Simulation summary

At the r2SCAN level, PrPdSn (Pnma) shows a formation energy per atom of -1.0 eV/atom.

According to r²SCAN+U, Ca₈Fe₅Al₃O₂₀ (Pm) has a formation energy per atom of -2.8 eV/atom.

According to r²SCAN+rVV10, ZnSiBi₂ (I-42d) has a formation energy per atom of 0.2 eV/atom.

According to r2SCAN, Nb₅Sb₄ (I4/m) has a formation energy per atom of -0.4 eV/atom.

At the r²SCANh level, lithium chlorosulfonate (C2/m) shows a formation energy per atom of -1.6 eV/atom.

According to HSE06, Sn₅Te₆ (R-3m) has a formation energy per atom of -0.2 eV/atom.

According to r2SCAN, H-phase Ti₂CS has a formation energy per atom of -1.4 eV/atom.

At the r2SCAN level, Mn₃Ga₄ (C2/m) shows a formation energy per atom of -0.1 eV/atom.

According to r2SCAN, Sc₆CN₂ (C2/m) has a formation energy per atom of -1.1 eV/atom.

At the r2SCAN level, Mg₄ZnSe₅ (Cmc2₁) shows a formation energy per atom of -1.3 eV/atom.

At the r2SCAN level, Ca2YO3 (Immm) shows a formation energy per atom of -3.1 eV/atom.

According to r2SCAN, TiFe6Ga6 (Immm) has a formation energy per atom of -0.2 eV/atom.

According to r2SCAN, TaFeGe (Pnma) (spin polarization neglected) has a formation energy per atom of -0.2 eV/atom.

According to r2SCAN, Sr3P2 (I-42d) has a formation energy per atom of -1.3 eV/atom. In the lab, Sr3P2 (phase not stated) shows a formation enthalpy of -152 kcal/mol (298 K).

According to r2SCAN, Mg3Ag (P63/mmc) has a formation energy per atom of -0.1 eV/atom.

At the r2SCAN level, LaCuSi (P6₃/mmc) shows a formation energy per atom of -0.7 eV/atom.